{"formula": "B2RhRuSr", "sg": "I-4m2", "xc": "r²SCAN", "Rh–B nearest-neighbor distance [Å]": 2.09, "Ru–B nearest-neighbor distance [Å]": 2.09, "Sr–B nearest-neighbor distance [Å]": 3.26}
{"formula": "Mg3Rh2", "sg": "P4/mbm", "xc": "r²SCAN", "atomic volume [Å3/atom]": 16.7}
{"formula": "InNi4Zn", "sg": "C2/m", "xc": "r²SCAN", "mean Bader effective charge Q_B of Ni [e]": -0.17, "mean Bader effective charge Q_B of Zn [e]": 0.23, "mean Bader effective charge Q_B of In [e]": 0.45}
{"formula": "Li4FeSnO6", "sg": "C2", "xc": "HSE", "calculated band gap [eV]": 1.52}